## triniobium aluminide (Pm-3n, #223), point defect V(Al)
RPBE + defect scattering theory results
remark: not checked against measurements; the lattice has imaginary phonons in one or more functionals; may not be converged with the cell's size; may depend on the cell's size
specific residual resistivity (dilute limit): 46.9 μΩ cm per at.%

## Li3Al2 (R-3m, #166), crystal structure from r2SCAN
LAK + Boltzmann transport with a constant mean free path results
remark: not checked against measurements
orbital MR (B ⊥ I, Bλ = 100 T nm, three-axis average): 0.91 %
orbital MR (B ⊥ I, Bλ = 1000 T nm, three-axis average): 18 %
three-axis-averaged longitudinal orbital magnetoresistance at Bλ = 100 T·nm: 0.37 %
three-axis-averaged longitudinal orbital magnetoresistance at Bλ = 1000 T·nm: 13 %

## one Co adatom on pseudomorphic 2 ML Co/Cu(111)
transition-state theory on PBEsol results
remark: not checked against measurements; the added element's arrangement is assumed; only a scale, as the barrier is under 3 kT
site-to-site jump frequency per path along the easiest direction at 400 °C: 1.8e+11 s⁻¹

## clean (0001) surface of cobalt, S atom (in F4S; bonded to 4 F) of reacted SF6 (split into F4S (on Co) and 2 × F (on Co)), surface coverage 1.19 nm⁻²
PBEsol ΔSCF on r2SCAN+rVV10 geometries results
remark: not checked against measurements; other products may be lower
shift in S 2p3/2 core ionisation energy (binding energy plus adsorbate-free surface work function) relative to sulfur attached to 6 F in SF6 gas: -6.48 eV

## gaseous Zn(OH)(acac), name: (acetylacetonato)(hydroxo)zinc
r2SCAN-D4//ωB97X-D3(BJ) results
remark: not checked against measurements
vertical ionization energy: 8.60 eV
IE_ad: 8.45 eV
adiabatic electron affinity (AEA): 0.47 eV
vertical electron detachment energy of the anion: 0.70 eV

## amorphous Al2O3 bearing 7.2 OH groups per square nanometer, surface Al atom (bonded to 4 O; 2.9 Å below the adsorbate-free surface's top heavy atom) beside reacted CF2 (turned into CH2F2O (with H2O from the slab, with no bond to the surface)), surface coverage 0.90 nm⁻²
HSE06 ΔSCF on r2SCAN+rVV10 geometries results
remark: its lab check passed, but had no case like this; one small patch, and a learned potential made the glass; the surface is metastable, as it has a lower form; other products may be lower
Al 2p3/2 core-level shift with respect to the substrate line: 0.35 eV

## hcp Ru(0001) / about 10 Å of melt-quenched TaN / fcc Cu(111) junction, mean of 3 small samples, listed from the bottom up, matched at 12:13 surface cells, strained by up to 1.4%, each crystal's close-packed rows turned from the last one's by 16°
r2SCAN + Landauer transport results
remark: this method missed its lab check on sharp joins of pure metals; a learned potential made the glass
Sharvin-corrected specific resistance: 4.79 fΩ m²

## clean (110) surface of molybdenum, surface Mo atom (bonded to 10 Mo, and to Ti and Cl of the adsorbate; level with the adsorbate-free surface's top heavy atom; one of 3 alike) beside the adsorbed product of the step TiCl4 → TiCl3* + Cl*, surface coverage 0.89 nm⁻²
r2SCAN on r2SCAN+rVV10 geometries results
remark: the product may have lower forms
ground-state QTAIM charge of Mo: -0.04 e
q_Bader(Mo) with the core hole (hole charge included): -0.49 e
difference between the highest and lowest initial-state Mo 3d5/2 shifts of like atoms: 0.34 eV

## amorphous InGaZnO4, O atom (neighbours Ga at 1.89 Å (which has 6 O), In at 2.11 Å (5 O), In at 2.26 Å (4 O); 2.88 Å from the defect) at an O vacancy (charge 0; the missing O was bonded to 2 In and 1 Ga; nearest metals Ga at 1.7 Å, In at 1.9 Å, In at 2.7 Å, In at 3.5 Å and In at 3.6 Å)
HSE06 ΔSCF on r2SCAN geometries results
remark: not checked against measurements; a learned potential made the glass
ΔEB(O 1s) with respect to the pristine-film O average: -1.28 eV

## gas-phase reaction HfCl4 + Si(OH)(NH2)3 → Hf(OSi(NH2)3)Cl3 + HCl, second reactant: a molecular model of a silanol on nitride; surface modeled: silicon nitride
ωB97X-D3(BJ) results
remark: the new group bends back onto the metal, which a surface may not allow
length of the newly formed Hf–O bond in the first product: 1.96 Å
Mayer bond index for the Hf-O bond formed in the first product: 1.05
Hirshfeld partial charge on the Hf atom of the first product: 0.66 e

## polar orthorhombic (Pca21) ZrO2 with Si on 6.25% of the cation sites and uncompensated vacancies on 3.12% of the O sites, stress-free, one quasi-random Zr30Si2O62 cell, single domain, axis 1 the long one and 3 along the polarization as counted from fluorite
LDA results
remark: not checked against measurements
d33: -3.0 pm/V
d31: -0.8 pm/V
d32: -1.7 pm/V
d15: -0.2 pm/V
d24: 10.5 pm/V
d33,f (clamped film, along c): -3.94 pm/V

## rhodium silicide (Pnma, #62), point defect V(Si)
r2SCAN results
relaxation volume in a 96-site supercell: -4.0 Å3

## amorphous Si3N4 with 4.3 NH2 and 4.3 NH per 100 Å² of surface, reaction [C5H7O2]* + WF6 → F* + [C5H7O2]WF5 at a full inhibitor layer of acetylacetone (enol) (bound by Hacac + NH2* → C5H7O2* + NH3; 3.4 per nm²), lateral cell area: 1.16 nm²
rev-vdW-DF2//r2SCAN+rVV10 results
remark: not checked against measurements; a higher saddle may lie on the way; an unconfirmed saddle; its edge-sharing tetrahedra may be unusually reactive; its electronic state is in doubt; one patch of a glass that a learned potential made; the slab has a lower form
ΔE‡ (from the adsorbed state): 3.12 eV

## polar orthorhombic (Pca21) HfO2 with In on 6.25% of the cation sites and compensating vacancies on 1.56% of the O sites, (001) film at -2% biaxial strain, one quasi-random Hf30In2O63 cell, single domain, axis 1 the long one and 3 along the polarization as counted from fluorite
LDA results
remark: not checked against measurements
elastic stiffness C44: 92 GPa
elastic stiffness C55: 100 GPa
elastic stiffness C66: 141 GPa

## Ge(111) with every top Ge atom bearing a single Cl, etch step (*Ge)GeCl3 + HCl(g) → *GeH + GeCl4(g) (HCl breaking the last Ge-Ge back bond; once the site has reacted with 2 HCl), lateral cell area of 1.25 nm²
r2SCAN+rVV10 results
remark: this method missed its lab check on barriers; a barrierless path may exist; a lower path may exist; includes the strain of a crowded layer; its electronic state is in doubt; other bonds change too
ΔE‡ relative to the adsorbed state: 2.46 eV
ETS relative to the separated reactants: 2.28 eV
reverse reaction barrier with the products still adsorbed: 4.08 eV
overall energy barrier, desorption included (largest energy rise from any state to any later state): 2.46 eV

## polar Pca2₁ phase of ZrO2 with 12.5 cat.% La and compensating vacancies on 3.12% of O sites, (001) film, 0% biaxial strain, Zr28La4O62 SQS cell, single domain, axis 1 = long axis, axis 3 ∥ P (fluorite reference)
PBEsol results
remark: not checked against measurements; the polar phase is strongly distorted
effective thin-film piezoelectric coefficient d33,f (substrate-clamped, along the surface normal): -0.50 pm/V

## otherwise hydrogen-terminated Si(110) surface, band of the bend of GeH bonded to two Ge and two Si (2 modes per cell) at the reacting site after the step GeH3* → GeH* + H2(g) (at two bonded surface atoms (Ge-GeH3 and Ge-H)), lateral cell size 1.3 nm²
rev-vdW-DF2 results
remark: the product may have lower forms
intensity-weighted centroid of the harmonic frequencies: 546 cm-1

## the gas-phase reaction V(OMe)4 + NH3 → V(NH2)(OMe)3 + MeOH
PBE0-D3(BJ) results
remark: not checked against measurements
ΔH(298 K) of reaction: 46.8 kJ/mol
molar reaction entropy Δ_rS_m at 298 K and 1 bar: 22 J/(mol K)

## hexafluoroacetylacetone (enol) adsorbed on α-quartz SiO2(0001) with 9.7 geminal silanols per nm², not dissociated, surface concentration 0.70E14 cm-2
HSE06-D3//r2SCAN+rVV10 results
remark: the same calculation in r2SCAN+rVV10 missed its lab check
binding energy to the surface (negative if bound): -0.50 eV

## gas-phase dissociation CrO2H(OiPr) → Cr(O)H(OiPr) + O
B2GP-PLYP-D3(BJ)//ωB97X-D3(BJ) results
remark: not checked against measurements; the double hybrid and the other functionals disagree; spin-contaminated
bond dissociation energy at 0 K: 6.14 eV

## a Si dangling bond (backed by three C) near the interface of SiO2 on 4H-SiC(11-20), 0.8 Å into the 4H-SiC from interface 2, total charge 0, reaction: Si-H → bare Si + H in a nearby bond
HISS results
remark: one path at one site in one model; the bonds that change differ from those named; an end point may not be fully relaxed; a higher saddle may be missing; more than one step, with one saddle converged; the same calculation in HSE06 missed its lab check
Ea (forward): 4.44 eV

## amorphous oxide with a metal composition of In:Ga:Zn = 3:1:1, In atom (neighbours O at 2.10, 2.11, 2.20 and 2.21 Å; H at 1.82 Å; nearest metal In at 3.24 Å; 1.82 Å from the defect) at an O vacancy holding one H (charge +1; as H on metal; the missing O was bonded to 1 In and 3 Zn; nearest metals Zn at 2.0 Å, Zn at 2.1 Å, Zn at 2.4 Å, In at 2.5 Å and In at 3.0 Å)
HSE06 on r2SCAN geometries results
remark: such values missed their lab check, which had only other elements; a learned potential made the glass
¹¹⁵In NQCC (C_Q): -124 MHz
EFG tensor asymmetry: 0.67

## Si* on Ni(111)
r2SCAN+rVV10//rev-vdW-DF2 results
remark: the same calculation in rev-vdW-DF2 missed its lab check
formation energy ΔEf with respect to gaseous SiH4 and H2: -0.66 eV

## an antiparallel bilayer of PtS2 sliding from AbC AcB to AbC BaC stacking, under a vertical pressure of 2 GPa, sites lettered from the bottom, anions in capitals
LDA results
remark: not checked against measurements
formation energy of a shear domain wall within the FK model: 1.275 eV/nm
tensile domain wall energy (Frenkel-Kontorova model): 2.121 eV/nm
width of a tensile stacking boundary according to the Frenkel-Kontorova model: 3.62 nm

## bare tungsten(110), reaction Hf(NEtMe)4 → Hf(NEtMe)3* + NEtMe* (Hf(NEtMe)4 = tetrakis(ethylmethylamido)hafnium) at a full inhibitor layer of ethanol (bound by EtOH → C2H5O* + ½ H2; 6.7 per nm²), less one molecule per cell,, lateral cell area: 1.48 nm²
rev-vdW-DF2//r2SCAN+rVV10 results
remark: not checked against measurements; a product has no bond to the surface, and might desorb; the reference layer relaxed to a lower form
adsorbed-product state energy with respect to the isolated reactants: 1.72 eV

## VO3F²⁻ ion in water solution, singlet with a tetrahedral ligand arrangement
B3LYP-D4/C-PCM with no outer waters results
r(V–F): 1.844 Å
bond distance between vanadium and the oxo oxygen: 1.671 Å

## bare Ru(0001), reaction Hf(NO3)4 → HfN4O12* (with its ring open) at a full inhibitor layer of butanethiol (bound by BuSH → C4H9S* + ½ H2; 5.7 per nm²), 1.57 nm² cell
rev-vdW-DF2//r2SCAN+rVV10 results
remark: not checked against measurements; an unconfirmed saddle; the adsorbed precursor is ionized, so this holds only at about one per cell; the inhibitors move aside, over an unknown barrier
ΔE‡ (from the adsorbed state): 3.07 eV

## 2H-molybdenum disulfide (P63/mmc, #194), point defect Pt(Mo)
r2SCAN+rVV10 with HSE06 band edges results
remark: such peaks were too low in GaN
free-to-bound emission peak (radiative electron capture, initial q = 0): 0.58 eV

## molecular O2 interstitial defect in amorphous InGaO (In/Ga = 1/1), site next to a void, relaxing at q = 0 to triplet O2 with no O–metal bonds
r2SCAN results
remark: a learned potential made the glass; not checked against measurements, and a related check on crystals missed; one site in one model
effective U parameter (correlation energy): 0.46 eV

## hydroxylated (-111) surface of monoclinic HfO2 (2.3 μ1-OH and 2.3 bridging OH per nm²) with 0.8 HCl per nm² adsorbed, reaction HCl(g) → HCl(surface, split or whole), lateral cell area of 1.31 nm²
HSE06//r2SCAN+rVV10 results
remark: not checked against measurements
average ΔE of reaction over the coverage range from zero to the present coverage: -1.68 eV

## SiH3Cl adsorbed on Ir(111), with a quarter layer of O in fcc hollows (2×2), coverage 0.98 per nm², intact
vdW-DF2 results
remark: not checked against measurements; at best metastable, as a reacted form is lower in r2SCAN+rVV10
binding energy to the surface (negative if bound): -0.40 eV

## Cu2O(100) with 5.6 bridging OH/nm² (model of native copper oxide), reaction O-[C3H9Si]* + MoCl5 → O-MoCl4* + [C3H9Si]Cl at a full inhibitor layer of (dimethylamino)trimethylsilane (bound by SiMe3(NMe2) + H* → SiC3H9* + C2H7N; 2.8 per nm²), 10 Pa gas pressure, 1.43 nm² cell
transition-state theory on r2SCAN+rVV10 results
remark: not checked against measurements; an unconfirmed saddle; its electronic state is in doubt; the adsorbed precursor is ionized, so this holds only at about one per cell; with estimated vibrations
log₁₀ of the Arrhenius prefactor for the surface reaction starting from the adsorbed state, in s⁻¹, at 400 °C: 13.0
lg(k/s⁻¹) for the reaction starting from the adsorbed state, 400 °C: -3.7